With MACE-MPA-0 (machine-learned potential), we obtain for Ta5NbN3 in Cm (+2% (001) biaxial strain, out-of-plane dimension fixed) a strain energy Es of 20.92 meV per atom and a mean in-plane stress σ∥ (positive = tensile) of 11.74 GPa.

Calculations on Nb2WMoSe8 in Imm2 with rev-vdW-DF2 yield a ΔEf of -0.73 eV/atom.